MnMoCN in P-6m2, sheared by +2.25% between the [0001] and [1-100] axes | SevenNet-0 (machine-learned potential) | total energy per atom referenced to zero strain: -2.107 meV per atom | shear component of the stress tensor: 0.806 GPa
ordered Cd0.8Hg0.2Se in I-4m2, biaxial ε_∥ = +2%, (100) plane | CHGNet 0.3.0 (machine-learned potential) | total energy per atom referenced to zero strain: 2.621 meV per atom | avg. in-plane stress (+ = tension): 0.665 GPa
rhombohedral barium titanium oxide in R3m, biaxial ε_∥ = +1.5%, (0001) plane | DFT-PBE | total energy per atom referenced to zero strain: 4.601 meV per atom | avg. in-plane stress (+ = tension): 3.781 GPa
AlB3As4 in P-43m, biaxial ε_∥ = -4.5%, (001) plane | MACE-MPA-0 (machine-learned potential) | total energy per atom referenced to zero strain: 29.23 meV per atom | avg. in-plane stress (+ = tension): -6.757 GPa
CoPd3Si4 in Pm, +2.4% biaxial strain in the (001) plane | AM05 (remark: doubtful: it includes the strain energy of another functional's geometry) | total energy per atom referenced to zero strain: 15.12 meV per atom
Cs2Pt3S2Se2 in Fmm2, -3% axial strain in the [100] direction | SevenNet-l3i5 (machine-learned potential) | total energy per atom referenced to zero strain: 2.133 meV per atom | uniaxial stress (+ tensile, − compressive): -0.703 GPa
NbSbO5 in Cc, biaxial ε_∥ = -2.4%, (001) plane | MACE-MPA-0 (machine-learned potential) | total energy per atom referenced to zero strain: 10.20 meV per atom | avg. in-plane stress (+ = tension): -5.632 GPa
wurtzite AlN in P63mc, +3% biaxial strain in the (0001) plane, other dimensions held | SevenNet-0 (machine-learned potential) | total energy per atom referenced to zero strain: 27.63 meV per atom | avg. in-plane stress (+ = tension): 13.12 GPa
La2Mn3Ir3Ge4 in P2/m, biaxial ε_∥ = +1.5%, (001) plane | MACE-MPA-0 (machine-learned potential) | total energy per atom referenced to zero strain: 4.229 meV per atom | avg. in-plane stress (+ = tension): 2.459 GPa
ordered Al0.25In0.75P in P-43m, -1% axial strain in the [110] direction | PET-OMat-S (machine-learned potential) | total energy per atom referenced to zero strain: 0.735 meV per atom | uniaxial stress (+ tensile, − compressive): -0.939 GPa
CuIn4 in I4/mmm, +1% uniaxial strain along [001] | DFT-PBE (remark: doubtful) | total energy per atom referenced to zero strain: 0.109 meV per atom
ordered K0.5Na0.5F in R-3m, sheared by +6.75% between the [11-20] and [0001] axes | vdW-DF-cx | total energy per atom referenced to zero strain: 6.247 meV per atom | shear component of the stress tensor: 1.860 GPa
γ-gallium(II) selenide in R3m, biaxial ε_∥ = +2%, (0001) plane | PET-OMAD-S+D3(BJ) (machine-learned potential) | total energy per atom referenced to zero strain: 6.271 meV per atom | avg. in-plane stress (+ = tension): 2.136 GPa
ordered Ga0.75Al0.25As in R3m, uniaxial strain ∥ [1-100]: +4.5%, transverse dimensions constant | PET-OMat-S (machine-learned potential) | total energy per atom referenced to zero strain: 16.93 meV per atom | uniaxial stress (+ tensile, − compressive): 4.881 GPa
lithium zinc antimonide in P63mc, +2.4% axial strain in the [010] direction | PET-OMat-S (machine-learned potential) | total energy per atom referenced to zero strain: 1.955 meV per atom | uniaxial stress (+ tensile, − compressive): 1.248 GPa
Na2BaNBr in P4/mmm, +3% biaxial strain in the (110) plane | MACE-MPA-0 (machine-learned potential) | total energy per atom referenced to zero strain: 9.147 meV per atom | avg. in-plane stress (+ = tension): 1.769 GPa